Calculated properties

Calculations on the scandium-yttrium pair (Sc_Al–Y_Al) in AlN (charge -1, spin 1/2, about C1 symmetry, nucleus: Al with 4 N at 1.87 to 1.90 Å, 5.31 Å from the atom with the most spin) with r²SCAN on HSE06 geometries (remark: the isotropic part lacks core polarization) yield an isotropic ²⁷Al hyperfine coupling a of 26.9 MHz and an axial ²⁷Al hyperfine coupling b (A∥ = a + 2b) of 1.15 MHz. With PBEsol on HSE06 geometries, we obtain for the fluorine-germanium pair (F_O–Ge_Al) in corundum (Al₂O₃) (charge -1, spin 1/2, about C1 symmetry, nucleus: Al with 6 O at 1.87 to 2.03 Å, 3.03 Å from the atom with the most spin) (remark: this charge is never the stable one; the isotropic part lacks core polarization) an isotropic ²⁷Al hyperfine coupling a of 39.9 MHz and an axial ²⁷Al hyperfine coupling b (A∥ = a + 2b) of 3.76 MHz.